{"formula": "O vacancy with added N near the amorphous Al2O3/amorphous InGaZnO4 interface", "case": "2.5 Å into the amorphous InGaZnO4 from interface 2", "xc": "r²SCAN", "remark": "one site in one model; a nearby site is lower; a lower state of another sort isn't counted; a lower structure may be missing; includes a wider rearrangement of the stack; an unsure charge correction; not checked against measurements", "dissociation energy for release of a free N atom, EF = E_VBM of a-InGaZnO4 [eV]": 4.70}
{"formula": "pristine W(110)", "case": "reaction [C4H7O]* + Mo(PhEt)2 → [C4H7O]Mo(PhEt)* + PhEt (Mo(PhEt)2 = bis(ethylbenzene)molybdenum) at a full inhibitor layer of butanal (bound by butanal → C4H7O* + ½ H2; 4.0 per nm²), less one molecule per cell,, 1.48 nm² cell", "xc": "optB88-vdW//r2SCAN+rVV10", "remark": "not checked against measurements; from a constrained structure, not a true saddle; the true top may be higher", "transition-state energy relative to the separated reactants [eV]": 0.56, "ΔE‡ (from the adsorbed state) [eV]": 1.81}
{"formula": "a free-standing (011) film of 8 cation layers cut from monoclinic (P21/c) ZrO2", "case": "with 1 HF taken up on each face per 38 Å² cell", "xc": "r2SCAN+rVV10", "remark": "not checked against measurements; sensitive to the arrangement of H; the k-mesh can miss a band edge", "ionization energy averaged over both surfaces [eV]": 7.60, "electron affinity averaged over both surfaces [eV]": 3.31, "calculated band gap (counting any surface states) [eV]": 4.28}
{"formula": "gas-phase dissociation Sn(NEtMe) → Sn + NEtMe", "xc": "PBE0-D3(BJ)//ωB97X-D3(BJ)", "remark": "not checked against measurements; an atom's spin-orbit lowering may be too small", "bond dissociation energy at 0 K [eV]": 2.42}
{"formula": "monoclinic hafnium(IV) oxide", "sg": "P2_1/c", "case": "pair made of a Ti substitutional on Hf and interstitial H, in its lowest form at each charge", "xc": "HSE06", "remark": "not checked against measurements", "lowest of the three principal elastic dipole components, charge +1, Fermi level pinned to the VBM (positive = lattice dilation) [eV]": -9.0, "elastic dipole tensor, middle principal component, q = +1, EF at VBM, positive if the defect expands the lattice [eV]": -2.5, "most positive principal value of the elastic dipole tensor for charge state +1, Fermi level pinned at the VBM (positive for an expansive defect) [eV]": -1.5}
{"formula": "clean TiN (100) facet", "case": "reaction MoO2Cl2 → MoO2Cl* + Cl* at a full inhibitor layer of 1-hexyne (bound by BuCCH → C6H9* + ½ H2; 5.6 per nm²), 1.78 nm² cell", "xc": "r2SCAN+rVV10", "remark": "not checked against measurements", "reaction energy from the separated reactants to the adsorbed products [eV]": -2.77}
{"formula": "H-saturated Si(100)-2×1 (two H per dimer, one on each Si)", "case": "band of the symmetric C-H stretch of CH3 bonded to Al (2 modes per cell) at the reacting site after the step Si-H* + AlMe3 → Si-AlMe2* + CH4, 1.2 nm² cell", "xc": "r2SCAN+rVV10", "remark": "the product may have lower forms", "ω_harm (intensity-weighted mean) [cm⁻¹]": 2992, "fundamental frequency in the Morse oscillator model [cm⁻¹]": 2863, "harmonic frequency with H replaced by D [cm⁻¹]": 2150}
{"formula": "dissociative electron capture by gaseous TaOI2 to give TaOI + I⁻", "xc": "CCSD(T)//ωB97X-D3(BJ)", "remark": "not checked against measurements; a ground state's spin is unsure", "minimum energy thermochemically required for the reaction at 0 K [eV]": 0.85}
{"formula": "amorphous HfOF2", "case": "reaction HfCl2* + F* + HCl(g) → HfCl3* + HF(g) at a top Hf atom (originally bonded to 6 F), 1.39 nm² cell", "xc": "ωB97M-V//r2SCAN+rVV10", "remark": "not checked against measurements; one site of one small amorphous model", "reaction energy of the ligand's uptake [eV]": 0.29}
{"formula": "BPSG (Si28B6P4O75 model, Si:B:P = 14:3:2)", "case": "reaction B-O + H2O → B-OH + H-O of one molecule with one B-O bond, at one 1.38 Å bond picked as typical, with the attacked B bonded to 3 O, and the leaving O to 1 B and 1 P at an angle of 142° to the bond", "xc": "r2SCAN on r2SCAN+rVV10 geometries", "remark": "not checked against measurements; the glass is a bond-switching model", "E(pre-reaction complex) − E(empty glass) − E(free molecule) [eV]": -0.34}
{"formula": "gas-phase dissociative ionization e⁻ + dmae → CH2NMe2⁺ + HCHO + 2 e⁻", "case": "parent molecule: 2-dimethylaminoethoxyl radical", "xc": "PBE0-D3(BJ)//ωB97X-D3(BJ)", "remark": "not checked against measurements", "minimum energy thermochemically required for the reaction at 0 K [eV]": 6.01}
{"formula": "Cl transfer from TiCpCl3* to AlCl2* giving TiCpCl2* and AlCl3* on Al-terminated γ-TiAl(110)", "xc": "harmonic transition-state theory on r2SCAN+rVV10//rev-vdW-DF2", "remark": "the same calculation in rev-vdW-DF2 missed its lab check on barriers; the energy of spin polarization is rev-vdW-DF2's; the program warned about an electronic state; the saddle is only one stage's, and another may be higher; DFT didn't follow the whole path; the slab's lower magnetic state isn't used", "log10(k_rev/s⁻¹) at 300 °C, per site at unit coverages": 2.6}
{"formula": "the reaction SiCl3CH3* → SiCl2CH3* + Cl* on Mo(110)", "xc": "harmonic transition-state theory on RPBE//rev-vdW-DF2", "remark": "the saddle is mainly another motion than the bond's breaking", "log10(k_rev/s⁻¹) at 300 °C, per site at unit coverages": -10.2, "common logarithm of the reaction probability per molecule striking the surface from the gas at 300 °C": -11.2}
{"formula": "wurtzite GaN with Gd on 8.33% of the cation sites", "case": "(0001) film at +3% biaxial strain, one quasi-random Ga44Gd4N48 cell, lowest unconstrained path found for polarization reversal in 48 formula units", "xc": "PBEsol", "remark": "not checked against measurements", "barrier height for polarization switching [meV per formula unit]": 81.2}
{"formula": "O vacancy near the interface of SiO2 on Si0.5Ge0.5(001) at the in-plane lattice constant of Si", "case": "0.1 Å into the Si0.5Ge0.5 from interface 2, at a site bonded to 2 Si, Fermi level at the VBM of Si0.5Ge0.5, against O2 molecules", "xc": "r²SCAN", "remark": "one site in one model; not checked against measurements", "E_f (q = 0) [eV]": 5.39}
{"formula": "V_O near the Al2O3/Al0.25Ga0.75N(0001) interface", "case": "3.6 Å into the amorphous Al2O3 from interface 1, the Ga face, (0001), of Al0.25Ga0.75N against Al2O3, at a site bonded to 3 Al, Fermi level at the VBM of Al0.25Ga0.75N, against O2 molecules", "xc": "r²SCAN", "remark": "one site in one model; includes a wider rearrangement of the stack; not converged with the cell's size; not checked against measurements", "E_f (q = +1) [eV]": 4.02}
{"formula": "O-atom transfer MoO2I2(g) + CO(g) → MoOI2(g) + CO2(g)", "xc": "r2SCAN-D4 on a saddle from the learned potential OrbMol-v2", "remark": "not checked against measurements; DFT didn't confirm this saddle", "transition-state electronic energy relative to the separated reactants (triplet path) [kJ/mol]": 224.6}
{"formula": "Si27C18O45H54 model of porous organosilicate glass (SiCOH) with two methyls for every three silicon atoms", "case": "reaction Si-CH3 + H2 → Si-H + CH4 of one molecule with one Si-CH3 bond, mean over 3 typical bonds", "xc": "r2SCAN+rVV10", "remark": "this method missed its lab check on reaction energies; the glass is a bond-switching model", "overall reaction energy from the separated molecule and glass to the reacted glass and gaseous by-product (negative if exothermic) [eV]": -0.02}
{"formula": "amorphous SiO2 with 4.1 Si-CH3 groups/nm²", "case": "C atom (in CH3; bonded to 3 H, and to Si of the surface) of reacted InMe3 (split into C2H6In (on O) and CH3 (on Si)), coverage 0.69 per nm²", "xc": "r2SCAN ΔSCF on r2SCAN+rVV10 geometries", "remark": "not checked against measurements; one small patch, and a learned potential made the glass; other products may be lower", "C 1s binding energy shift with respect to C bound to 3 H and one In in gaseous trimethylindium [eV]": 0.38, "initial-state part of the C 1s shift (relative to C bonded to 3 H and In in gaseous InMe3) [eV]": 0.51, "final-state (screening) part of the C 1s shift (relative to C bonded to 3 H and In in gaseous InMe3) [eV]": -0.13}
{"formula": "non-crystalline Si3N4 with 4.3 surface NH2 and 4.3 surface NH per square nanometer", "case": "reaction N-H* + Si3H8 → N-SiH(SiH3)2* + H2, 1.16 nm² cell, gas at 10 Pa", "xc": "transition-state theory on HSE06-D3(BJ)//r2SCAN+rVV10", "remark": "r2SCAN+rVV10 missed its lab check on sticking probabilities; a higher saddle may lie on the way; a lower path may exist; its edge-sharing tetrahedra may be unusually reactive; one patch of a glass that a learned potential made; the slab has a lower form; with estimated vibrations", "log10 of the net rate per site in s⁻¹ at 150 °C, ignoring competing reactions": -8.7, "log10 of the net rate per site in s⁻¹ at 250 °C, ignoring competing reactions": -7.4, "log10 of the net rate per site in s⁻¹ at 350 °C, ignoring competing reactions": -6.5, "log10 of the net rate per site in s⁻¹ at 450 °C, ignoring competing reactions": -5.8}
{"formula": "WH(g) + e⁻ → W⁻(g) + H(g)", "xc": "ωB97M-V//ωB97X-D3(BJ)", "remark": "not checked against measurements", "minimum energy thermochemically required for the reaction at 0 K [eV]": 1.81}
{"formula": "anatase TiO2", "sg": "I41/amd", "case": "interstitial P", "xc": "DD-RSH-CAM", "remark": "a lower state may be missing; an unsure finite-size correction; this method missed its lab check", "(5+/4+) transition level above the valence band [eV]": 3.97, "(5+/4+) transition level below the conduction band [eV]": 0.69}
{"formula": "alpha-aluminum(III) oxide", "sg": "R-3c", "case": "P substitutional on O, net spin 1 μB at charge +4 and 0 μB at charge +3", "xc": "HSE06", "remark": "it has rearranged away from the named sites; an unsure charge correction; such values missed their lab check", "ΔE_rel at q = +4, initial geometry q = +3 [eV]": 1.66, "Huang–Rhys factor for lattice relaxation after the charge-state change +3 → +4, evaluated in charge state +4": 31, "accepting-mode phonon energy ħΩ for charge state +4, along the +4/+3 configuration coordinate [meV]": 46, "ΔE_rel at q = +3, initial geometry q = +4 [eV]": 1.74, "Huang–Rhys factor for lattice relaxation after the charge-state change +4 → +3, evaluated in charge state +3": 29, "accepting-mode phonon energy ħΩ for charge state +3, along the +4/+3 configuration coordinate [meV]": 53}
{"formula": "first transition state in the aqueous oxidation of the Si-Si bond of Si(SiH3)F2-SiH3 (a cluster model of silicon) by H2O2 with HF", "case": "3 further explicit waters, etchant at 1 mol/L, its parts already together, multistep oxidation; at this point: Si-O forms and H transfer", "xc": "ωB97M-V/SMD//B3LYP-D4", "Wiberg bond order between the central Si and the leaving Si": 0.93, "IAO-derived charge of the silicon center [e]": 1.13, "charge of the departing Si atom in the intrinsic atomic orbital basis [e]": 0.35, "Wiberg bond order of the Si–O bond being formed": 0.35}
{"formula": "ordered Hf0.5Zr0.5O2", "sg": "P2_1", "case": "C substitutional on O, an ordered alloy, on the 2a site with 2 Zr + 2 Hf + 4 O neighbours at a mean 2.38 Å", "xc": "r²SCAN", "remark": "this charge state isn't settled", "Bader charge of the C atom in charge state +6 [e]": 2.08, "Bader charge of the C atom in charge state +4 [e]": 1.00, "Bader charge of the C atom in charge state +3 [e]": 0.50, "Bader charge of the C atom in charge state +1 [e]": -0.57, "Bader charge of the C atom in charge state -1 [e]": -1.52, "Bader charge of the C atom in charge state -2 [e]": -1.84}
{"formula": "interstitial F in amorphous In-Ga-Zn oxide (In:Ga:Zn = 2:1:1)", "case": "charge -1, as a fluoride ion, with F bonded to Zn at 2.02 Å, In at 2.13 Å", "xc": "r²SCAN", "remark": "a learned potential made the glass", "highest defect-mode frequency in the harmonic, fixed-host approximation [cm⁻¹]": 409, "Bader effective charge of that F [e]": -0.80}
{"formula": "tellurantimony (diantimony tritelluride)", "case": "La substitutional on Sb, in the growth that favours it most, with chemical potentials relative to the elements of -4.46 eV for La and 0 eV for Sb", "xc": "r2SCAN+rVV10 with HSE06 band edges", "remark": "an unsure finite-size correction; not checked against measurements", "ΔEf(q = 0) with the Fermi energy at the VBM [eV]": 0.82, "formation energy ΔEf with the Fermi level at the center of the bandgap [eV]": 0.82}
{"formula": "ZrO2 with the monoclinic P21/c structure, Gd acceptors on 6.25% of the cation sublattice, O-site vacancies (1.56%) providing charge compensation", "case": "clamped to the polar phase's (111) plane at +2% biaxial strain, in its own lowest orientation, one quasi-random Zr30Gd2O63 cell", "xc": "LDA", "remark": "not checked against measurements", "average low-frequency dielectric constant at constant strain": 20.5, "clamped static out-of-plane κ for a long axis about 55° and a 2-fold axis about 55° to the film normal, the normal lying in the obtuse angle": 20.9, "mean electronic dielectric constant": 5.38, "minimum principal static dielectric constant (clamped, constant strain)": 17.8, "ε2^S (static, ε1^S ≤ ε2^S ≤ ε3^S, principal values)": 21.5, "highest principal static k value at fixed strain": 22.3}
{"formula": "hydrogen-terminated Si(001)-2×1 surface with one germanium atom just beneath the reaction site", "case": "reaction PH3(g) + H* → PH2* + H2(g) (exchange with a surface group; the two bonds swap partners) at a surface Si atom, 2.36 nm² cell", "xc": "transition-state theory on ωB97M-V//r2SCAN+rVV10", "remark": "not checked against measurements", "base-10 logarithm of the per-site rate (s⁻¹, per free site) of barrier crossing from the gas at 1 Torr and 400 °C": -14.3, "base-10 logarithm of the per-site rate (s⁻¹, per free site) of barrier crossing from the gas at 1 Torr and 600 °C": -10.3, "base-10 logarithm of the per-site rate (s⁻¹, per free site) of barrier crossing from the gas at 1 Torr and 800 °C": -7.7, "base-10 logarithm of the per-site rate (s⁻¹, per free site) of barrier crossing from the gas at 1 Torr and 1000 °C": -5.9, "log₁₀ of the first-order rate constant for reaction from the adsorbed state, in s⁻¹, at 400 °C": -6.7, "log₁₀ of the first-order rate constant for reaction from the adsorbed state, in s⁻¹, at 600 °C": -2.4}
{"formula": "the reaction CCHCHC* → CHCHC* + C* on Ir(111) precovered with 3.9 O per nm²", "case": "1.03 nm² cell", "xc": "harmonic transition-state theory on RPBE//rev-vdW-DF2", "log₁₀ of the forward rate constant kf (s⁻¹) at 200 °C": -5.0, "log₁₀ of the forward rate constant kf (s⁻¹) at 300 °C": -1.8, "log₁₀ of the forward rate constant kf (s⁻¹) at 400 °C": 0.5, "log10(k_rev/s⁻¹) at 300 °C, per site at unit coverages": 5.9}
{"formula": "gas-phase reaction TiCp(NMe2)3 + H2O → Ti(NMe2)3(OH) + CpH", "xc": "ωB97M-V//PBE0-D3(BJ)", "remark": "not checked against measurements; the barrier from the reactants' complex may be much higher", "single-step enthalpy barrier at 298 K from separated reactants [kJ mol⁻¹]": 89.7, "apparent Gibbs free energy barrier of the single step at 298 K and 1 bar, relative to infinitely separated reactants [kJ mol⁻¹]": 135, "apparent Gibbs free energy barrier of the single step at 500 K and 1 bar, relative to infinitely separated reactants [kJ mol⁻¹]": 166, "apparent Gibbs free energy barrier of the single step at 700 K and 1 bar, relative to infinitely separated reactants [kJ mol⁻¹]": 197}
{"formula": "interstitial H near the interface of amorphous Al2O3 on amorphous SiO2", "case": "1.5 Å into the amorphous SiO2 from interface 2, bonded to 1 O at charge +1, bonded to 1 Al at charge -1", "xc": "TASK", "remark": "one site in one model; its depth differs with its charge; the same calculation in HSE06 missed its lab check", "Et − Ev (+1/-1), a-Al2O3 [eV]": 2.98}